Computed values

At the rev-vdW-DF2 level, Se-substitutional Si in freestanding ML 2H-WSe2 (remark: a lower bound, as the guest's own compounds aren't counted; not checked against measurements) shows a formation energy when neutral (W-rich, with Si from diamond-structure Si) of 2.17 eV and a formation energy when neutral (Se-rich, with Si from diamond-structure Si) of 2.91 eV.
According to HSE06, an interstitial sulfur atom inside an isolated WS2 monolayer (2H polytype) with both in-plane lattice constants reduced by 2% (remark: the same atoms are lower as another defect; not checked against measurements) has a formation energy when neutral (from α-S) of 8.28 eV, a formation energy when neutral (W-rich) of 9.63 eV and a formation energy when neutral (S-rich) of 8.28 eV.
According to HSE06, S-substitutional Hf in freestanding ML 2H-MoS2 (remark: a lower bound, as the guest's own compounds aren't counted; not checked against measurements) has a formation energy when neutral (Mo-rich, with Hf from hcp Hf) of 1.13 eV and a formation energy when neutral (S-rich, with Hf from hcp Hf) of 2.59 eV.